Calculated properties

low-density a-InGaZnO₄ model with ρ = 4.75 g·cm⁻³, O atom (bonded to 1 In and 3 Zn; 3.02 Å from the defect) at an O vacancy holding one H (charge -1; as H on metal; the missing O was bonded to 1 Ga and 2 Zn; nearest metals Ga at 1.8 Å, Zn at 2.3 Å, Zn at 2.7 Å, In at 3.1 Å and Ga at 3.8 Å) / r2SCAN meta-GGA (remark: such values missed their lab check; a learned potential made the glass; metals trap two of the electrons, and in HSE06 such forms are almost never as stable as charge +1) / oxygen-17 quadrupolar coupling C_Q -1.97 MHz / asymmetry η_Q of the quadrupole coupling tensor 0.33
amorphous indium gallium zinc oxide with an atomic ratio of In:Ga:Zn = 2:1:1, O atom (bonded to 2 In and 1 Zn; 2.90 Å from the defect) at an O vacancy holding two H (charge 0; as two H on metals; the missing O was bonded to 2 Ga and 1 Zn; nearest metals Ga at 1.9 Å, Zn at 1.9 Å, Ga at 2.2 Å, Ga at 2.8 Å and In at 3.6 Å) / r2SCAN meta-GGA (remark: such values missed their lab check; a learned potential made the glass; includes a lasting rearrangement of the glass) / oxygen-17 quadrupolar coupling C_Q 5.63 MHz / asymmetry η_Q of the quadrupole coupling tensor 0.32